Calculated properties

Crystal  Space group  System  Functional  Remark  Result
Pd4Ru4Sb3As  P-43m  -  r2SCAN  -  energy of formation -0.11 eV/atom
marcasite-type RuN2  -  Bi incorporated on the Ru sublattice, 1/8 substitution  PET-OMat-S (machine-learned potential)  -  substitution energy 2.83 eV
Co-Ag compound Co3Ag2  P3m1  -  PBEsol+DMFT  -  largest lasting moment of a d shell in the paramagnet 1.545 μB; largest instantaneous moment of a d shell 1.854 μB
W3NbS2Se6  Imm2  Ga incorporated on the W sublattice (next to 6 Se), 1/6 substitution  r2SCAN+D3(BJ)  -  lattice constant a 3.352 Å; lattice constant b 25.36 Å; lattice constant c 5.834 Å; mean distance from the doped site to its 6 nearest neighbours 2.575 Å; change in volume per atom 2.455 %
Cd4Al6O12S  I-43m  neutral Cd-on-Al antisite, 46-atom cell  r2SCAN  -  net spin moment of the cell 1 μB; largest spin moment on one atom 0.161 μB
Pt2B (platinum boride)  Fddd  -  PBEsol  -  volume 12.9 Å³/atom
TaNbVW  F-43m  (110) surface, 4.5 Å film  r2SCAN  -  work function 4.56 eV
cubic perovskite BaMoO3  Pm-3m  Sc substituting for Ba, 14.3% Sc  r2SCAN+SOC  doubtful: the cell's symmetry or starting geometry may have kept it from a lower structure  density of states within about 0.4 eV of the Fermi level 0.494 states/eV per atom